formula  system  functional  remark  log10 θ_eq of the intact molecule at 250 °C, neglecting reactions
OH-terminated amorphous SiO2 (4.1 OH nm⁻²)  Mo(CO)6 adsorbed on a full inhibitor layer of bis(dimethylamino)dimethylsilane (bound by SiMe2(NMe2)2 + H* → SiC4H12N* + C2H7N; 2.1 per nm²), less one molecule per cell,, 1.45 nm² cell, gas at 10 Pa  transition-state theory on r2SCAN+rVV10  not checked against measurements; one patch of a glass that a learned potential made; the reference layer relaxed to a lower form; the slab has a lower form; with estimated vibrations  -7.6